Simulation summary

At the HISS level, ordered Al$_{0.5}$Ga$_{0.5}$PTe$_{2}$Se$_{2}$ (space group P1) (-0.5% uniaxial strain along [100]) shows an electron effective mass of 0.57 m_e.
According to r2SCAN+rVV10, CSe2 (space group Pbcn) (remark: doubtful) has an electron effective mass of 1.32 m_e.
At the r2SCAN+D3(BJ) level, ordered Hf$_{0.6}$Zr$_{0.4}$S$_{0.2}$Se$_{1.8}$ (space group P3m1) shows an electron effective mass of 0.53 m_e.
According to DFT (LDA), CsAlAsH (space group P3m1) (+2.4% biaxial strain in the (0001) plane, other dimensions held) has an electron effective mass of 0.16 m_e.
According to DFT-r2SCAN, CsFI (space group I4/mmm) has an electron effective mass of 1.07 m_e.
According to GAM, F$_{4}$Ge (space group C2/c) (+3% biaxial strain in the (010) plane, other dimensions held) has an electron effective mass of 0.78 m_e.
At the TM level, ordered In$_{0.5}$Al$_{0.5}$S (space group Cm) shows an electron effective mass of 0.32 m_e.
At the r2SCAN+rVV10 level, O$_{8}$Pb$_{3}$Sb$_{2}$ (space group C2/m) shows an electron effective mass of 0.42 m_e.
At the mBEEF level, Ir$_{2}$NbSb$_{2}$Y (space group Pmn2$_{1}$) shows an electron effective mass of 0.68 m_e.
At the WC level, ordered Mg$_{0.5}$Cd$_{0.5}$CN$_{2}$ (space group R$\bar{3}$m) (on the lattice of MgZnC2N4) shows an electron effective mass of 0.92 m_e.
According to DFT-r2SCAN, chalcopyrite AgAlTe$_{2}$ has an electron effective mass of 0.14 m_e.
At the GLLB-SC level, Al$_{3}$B$_{2}$N$_{6}$Y (space group P3m1) (at 10 GPa) shows an electron effective mass of 0.63 m_e.